amorphous InGaZnO$_4$ with a low mass density of 5.53 g cm⁻³, In atom (bonded to 5 O; 3.76 Å from the defect) at an O vacancy holding one H (charge -1; as H on metal; the missing O was bonded to 2 In and 1 Ga; nearest metals In at 1.4 Å, In at 2.1 Å, Ga at 2.7 Å, Ga at 3.2 Å and Zn at 3.2 Å)
functional: HSE06 on r2SCAN geometries
remark: such values missed their lab check, which had only other elements; a learned potential made the glass; it may ionize in a larger cell; metals trap two of the electrons, and in HSE06 such forms are almost never as stable as charge +1
¹¹⁵In NMR quadrupolar coupling parameter C_Q: -246 MHz